* GaIrMnNi (space group I-4m2, tetragonal): r2SCAN L* 83, CIELAB red-green coordinate a* -1, b* coordinate in CIELAB colour space 2, colour coordinate C* (CIELAB) 3
* C<sub>6</sub>H<sub>8</sub>ClCuN<sub>2</sub> (space group C2/c, monoclinic): r2SCAN+rVV10 minimum hydrogen–carbon bond distance d<sub>min</sub> 1.08 angstrom, minimum nitrogen–carbon bond distance d<sub>min</sub> 1.35 angstrom, minimum nitrogen–copper bond distance d<sub>min</sub> 1.93 angstrom, minimum copper–chlorine bond distance d<sub>min</sub> 2.36 angstrom